Within PET-OMAD-S (machine-learned potential), ordered Sn0.6Si0.3Ge0.1 [Imm2] is found to have an E_form of 0.11 eV per atom.
Within N12, the Pt-Cu compound PtCu6 [R-3] (remark: doubtful: it includes the strain energy of another functional's geometry) is found to have an E_form of -0.08 eV per atom.
the Ir-Rh-Zn-Al compound IrRhZnAl [F-43m] was studied in vdW-DF3-opt2 (remark: doubtful: it includes the strain energy of another functional's geometry), where its E_form equals -0.69 eV per atom.
Within PBEsol+D3, a sheet of LuInI6 [C2] (1 layer) is found to have an E_form of -1.27 eV per atom.
tungsten molybdenum chromium nitride (WMo2CrN4) [P3m1] was studied in r2SCAN-L (remark: doubtful: it includes the strain energy of another functional's geometry), where its E_form equals -0.46 eV per atom.
strontium silver chromium selenide (SrAgCrSe3) [P21/m] was studied in TPSS (remark: doubtful: it includes the strain energy of another functional's geometry), where its E_form equals -0.92 eV per atom.
As1 Ir4 Sb3 Te4 [P1] was studied in r2SCAN (remark: doubtful: two programs disagree under PBEsol), where its E_form equals -0.49 eV per atom.
Within r2SCAN+D3(BJ)-ATM, Cu2 Ge1 Hg1 S2 Se2 [Fmm2] is found to have an E_form of -0.36 eV per atom.
Ti5PdSb2 [I4/mcm] was studied in r2SCAN+SOC (remark: doubtful: it includes the strain energy of another functional's geometry), where its E_form equals -0.54 eV per atom.
the Sc-Pt-Ni-Sn compound ScPtNiSn [F-43m] was studied in SOGGA (remark: doubtful: it includes the strain energy of another functional's geometry), where its E_form equals -0.77 eV per atom.
Within WC, the Ti-Ta-W compound TiTaW2 [Imm2] (remark: doubtful: it includes the strain energy of another functional's geometry) is found to have an E_form of -0.07 eV per atom.
Within PBEsol, Al1 Cu1 S1 Se1 [Cc] is found to have an E_form of -0.72 eV per atom.
Within PBEsol, Zr2TiNi4Si4 [Imm2] is found to have an E_form of -0.93 eV per atom.
RuCo2Cu2Al5 [Amm2] was studied in SevenNet-l3i5 (machine-learned potential), where its E_form equals -0.52 eV per atom.
titanium molybdenum antimonide (Ti2MoSb) [P4/mmm] was studied in r2SCAN-L (remark: doubtful: it includes the strain energy of another functional's geometry), where its E_form equals -0.32 eV per atom.
Within PBEsol, CaPd4Sn2 [I4/mcm] is found to have an E_form of -0.69 eV per atom.